Computed values

formula	symmetry	system	theory	remark	result	expt.
Ta$_2$NbV$_3$N$_6$	P$\bar{6}$, no. 174	under biaxial strain of +1% in the (0001) plane	r2SCAN meta-GGA	-	strain normal to the (0001) plane -0.444 %	-
Ni$_2$Cu$_3$	R$\bar{3}$m, no. 166	-	MACE-MPA-0 (machine-learned potential)	-	volume 11.5 Å³/atom	-
ZrTiN$_2$	C2/m, no. 12	-	r2SCAN meta-GGA	-	volume 10.9 Å³/atom	-
LaLuO3	P3m1	at 8 GPa	DFT (PBE)	-	lattice constant a 3.719 Å; lattice constant c 5.789 Å; density 8.666 g/cm³; mean distance to the nearest neighbour 2.252 Å; shortest distance from La to its first shell of neighbours 2.309 Å; longest distance from La to its first shell of neighbours 2.592 Å	-
In$_2$Ga$_5$As$_7$	P1, no. 1	-	PET-MAD-S 1.6 (machine-learned potential)	without LO-TO splitting	highest zone-center phonon 254 cm-1	-
Mn$_2$FeAs$_3$	Pm, no. 6	-	DFT (PBE)	-	lattice constant a 5.387 Å; lattice constant b 3.468 Å; lattice constant c 18.02 Å; β of the conventional cell 90.20 °	-
orthorhombic CrVO$_4$	Cmcm, no. 63	under biaxial strain of +0.8% in the (010) plane	DFT (PBEsol)	not the ground state	hole mass (harmonic mean over directions) 1.751 m_e; largest spin moment on one atom 2.676 μB; energy relative to the unstrained cell 0.841 meV/atom; mean in-plane stress, positive in tension 1.709 GPa	unstrained CrVO4 (Cmcm): ordered moment 2.1 μB (for Cr, 4.2 K)
SnGePb$_4$	P3m1, no. 156	-	DFT (PBEsol)	-	volume 37.0 Å³/atom	-
NaAgCl2	P-3m1	-	DFT (PBEsol)	-	lattice constant a 3.934 Å; lattice constant c 18.80 Å; density 3.990 g/cm³; mean distance to the nearest neighbour 2.754 Å; shortest distance from Cl to its first shell of neighbours 2.727 Å; longest distance from Cl to its first shell of neighbours 2.793 Å	-
HgCd$_2$SeTe$_2$	Imm2, no. 44	-	DFT (PBEsol)	-	formation energy -0.33 eV/atom	-
Pb6O	P-31c	-1% biaxial strain in the (0001) plane	revPBE	-	density of states within about 0.4 eV of the Fermi level 0.444 states/eV per atom	-
WReS$_2$Se$_2$	P$\bar{6}$m2, no. 187	-	MACE-MPA-0 (machine-learned potential)	doubtful: it includes the strain energy of another functional's geometry	formation energy -0.44 eV/atom	-
rutile FeF$_2$	-	[110]–[001] shear strain: +2.25%	HSE06 hybrid DFT	doubtful: it includes the strain energy of another functional's geometry	energy relative to the unstrained cell 0.746 meV/atom	-
cubic perovskite CaSnO$_3$	-	-	rSCAN	without LO-TO splitting	highest zone-center phonon 768 cm-1	-
In$_6$Al$_2$N$_7$As	Cm, no. 8	[001]–[010] shear strain: +3.38%	PBE+D4	-	density of states within about 0.4 eV of the Fermi level 0.059 states/eV per atom	-
Hf3Ge2	P4/mbm	-	r2SCAN meta-GGA	-	volume 18.7 Å³/atom	-